First-principles data

Crystal, Symmetry, Case, Method, Remark, Result
InP, -, "vacancy-C pair (V(P)–C(P)), charge 0, C1 symmetry, local vibrational mode: the 2nd highest of 3", RPBE at r2SCAN's lattice, -, vibrational wavenumber in the harmonic approximation using a cell with 64 sites and a single k point 524 1/cm
"polar orthorhombic (Pca2_1) ZrO2, Mg on 3.12% of cation sites, compensating O vacancies on 1.56% of O sites, uncompensated O vacancies on 1.56% of O sites", -, "all stresses relaxed to zero, one SQS model Zr31MgO62, homogeneous (not domain-wall) switching with polar and spacer layers swapped", r2SCAN+rVV10, this method missed its lab check; real films switch at far lower fields, "intrinsic switching field from the maximum slope of the energy path, forward 8.7 MV/cm; intrinsic coercive field for backward switching, from the steepest slope of the energy path 4.5 MV/cm"
amorphous In-Ga-Zn-O (In:Ga:Zn = 2:1:3), -, "O atom (bonded to 2 In and 2 Zn; 3.82 Å from the defect) at interstitial H (charge -1; as a hydroxyl; nearest metals Zn at 2.5 Å, In at 2.5 Å, Zn at 2.5 Å, Zn at 2.6 Å and In at 2.7 Å)", LAK on r2SCAN geometries, "such values missed their lab check; a learned potential made the glass; it may ionize in a larger cell; metals trap two of the electrons, and in HSE06 such forms are almost never as stable as charge +1", oxygen-17 quadrupolar coupling C_Q 1.28 MHz
Ge4SeS3, P-1, "Rh incorporated on the Ge sublattice (Rh(Ge)), ordered alloy, Wyckoff position 2i with 2 S and 1 Se neighbors at an average distance of 2.48 Å", DD-RSH-CAM, a lower state may be missing; less sure for a partly filled d or f shell, charge-state transition level (+1/0) referenced to the VBM 0.29 eV; charge-state transition level (+1/0) under the CBM 1.29 eV; charge-state transition level (0/-1) referenced to the VBM 0.82 eV; charge-state transition level (0/-1) under the CBM 0.75 eV
RuSi, Pm-3m, Y incorporated on the Ru sublattice (Y(Ru)), PBEsol on r2SCAN geometries, not checked against measurements; may not be converged with the cell's size, solution energy of Y relative to bulk Y and bulk Ru 3.57 eV
AlN, -, "O at an interstitial site (O(i)), total magnetization (μB): 1 for q = -1, 0 for q = -2, metastable minimum for q = -2", HISS, one charge is never the lowest (negative U); this method missed its lab check, charge-state transition level (-1/-2) referenced to the VBM 3.50 eV; charge-state transition level (-1/-2) under the CBM 3.12 eV
O/Ag(100) with 6.0 O atoms nm⁻² adsorbed on the originally clean surface, -, "reaction O(g) → O(surface), 1.33 nm² surface cell", rev-vdW-DF2//r2SCAN+rVV10, r2SCAN+rVV10 missed its lab check, "avg. reaction energy, zero to current coverage -3.73 eV"
a-InGaO (In:Ga = 2:1), -, "Ga atom (bonded to 5 O; 3.69 Å from the defect) at an O vacancy (charge +2; the missing O was bonded to 2 In and 1 Ga; nearest metals Ga at 2.0 Å, In at 2.3 Å, In at 2.6 Å, Ga at 2.9 Å and Ga at 3.7 Å)", LAK on r2SCAN geometries, such values missed their lab check; a learned potential made the glass, quadrupole interaction constant C_Q of the ⁷¹Ga nucleus -8.1 MHz
zinc-blende ZnS, F-43m, "Cu on Zn's site, net spin 1 μB at charge 0 and 0 μB at charge -1", HSE06 hybrid DFT, such energies were too low in their lab check, "photon energy of vertical emission on electron capture at charge 0, if radiative 2.06 eV; vertical defect-to-conduction-band transition energy, initial charge -1 2.59 eV; vertical emission energy for recombination of a valence band hole with the defect in charge state -1 0.79 eV; Franck-Condon photoionization energy for hole release from charge 0 1.32 eV"
GaN, -, "Be-Mn pair (Be(i)–Mn(Ga)), charge +1, spin 5/2, about Cs symmetry, nucleus: Ga with 4 N at 1.91 to 2.00 Å and 1 Be at 2.61 Å, 3.49 Å from the atom with the most spin, mean of 2 alike", HSE06 hybrid DFT, -, e²qQ/h for ⁶⁹Ga 21.4 MHz; electric field gradient asymmetry parameter 0.46; ∫(ρ↑ − ρ↓) dV over the atom's Voronoi cell 0.006 electrons; s-projected spin magnetization within the atom's PAW sphere 0.002 electrons; p-orbital spin population in the atom's PAW sphere 0.003 electrons; integrated d spin density inside the atomic PAW sphere 0.001 electrons
H2O* → OH* + H* on Mo(321) precovered with 9.0 CO/nm², -, surface cell area 1.11 nm², optB88-vdW//rev-vdW-DF2, "the same calculation in rev-vdW-DF2 missed its lab check on clean surfaces' barriers; the layer has a lower arrangement that the search missed; the layer rearranges into a higher form than its reference, and a lower one may exist; the search may have missed a lower arrangement of the layer", "transition-state destabilisation relative to the clean surface, both energies referenced to the gas (positive = less stable) 0.35 eV"
Pd diffusion along the Σ7 (21-30)[0001] symmetric tilt grain boundary in hcp Ru, -, -, r2SCAN meta-GGA, this method missed its lab check, "energy of substitutional Pd above the most favourable Pd configuration there 0.00 eV; relative energy of the substitutional Pd–vacancy pair on Ru sites, referenced to the most stable Pd state there 1.17 eV; E(Pd interstitial or interstitialcy) − E(most stable Pd state there) 1.32 eV"
ZrC, Fm-3m, "vacancy-assisted Ti migration, substitutional on the Zr site, paired with V_Zr", RPBE on r2SCAN geometries, not checked against measurements, solute–vacancy binding energy (positive = attractive) 0.59 eV
β-Ga2O3(-201) capped with amorphous Al2O3, -, "O vacancy with added H (charge +3; 1.6 Å into the amorphous Al2O3 from the interface; nearest its centre are H at 0.0 Å, O at 1.0 Å and O at 1.7 Å) in a stack", PBEsol on HSE06 geometries, atoms' shifts narrowly missed their lab check; one small model of the interface; the glass has partly ordered; includes a wider rearrangement of the stack; atoms move off their sites; the passivant doesn't stay bonded at the defect, defect-induced initial-state ΔEB(O 1s) for one atom at a distance of 1.0 Å from the defect center 1.80 eV; defect-induced initial-state ΔEB(O 1s) for one atom at a distance of 1.7 Å from the defect center 0.40 eV; defect-induced initial-state ΔEB(Al 2p) for one atom at a distance of 2.2 Å from the defect center 0.44 eV; defect-induced initial-state ΔEB(Al 2p) for one atom at a distance of 2.4 Å from the defect center 0.80 eV; defect-induced initial-state ΔEB(Al 2p) for one atom at a distance of 2.6 Å from the defect center -0.05 eV; defect-induced initial-state ΔEB(O 1s) for one atom at a distance of 2.6 Å from the defect center 0.75 eV
hexagonal La2O3, P-3m1, "H-Sr pair (H(i)–Sr(La)), charge 0, C1 symmetry, local vibrational mode: the highest of 3, mainly a stretch of O-H", RPBE at r2SCAN's lattice, "rough, as the stretch pulls hard on its neighbours", harmonic frequency ω 3403 1/cm
wurtzite ZnO(10-10) face after fluorination to 11.9 F atoms per nm², -, "surface Zn atom (bonded to 2 O and F, and to F of the adsorbate; 2.6 Å below the adsorbate-free surface's top heavy atom) beside intact adsorbed MoF6, adsorbed at a surface density of 0.75 × 10¹⁴ per cm²", HSE06 ΔSCF on r2SCAN+rVV10 geometries, "its lab check passed, but had no case like this; the surface is metastable, as it has a lower form; partly dissociated, with a bond stretched by over 18%; at best metastable, as a reacted form is lower; a bond of the surface opens", XPS chemical shift of Zn 2p3/2 from the substrate component 0.99 eV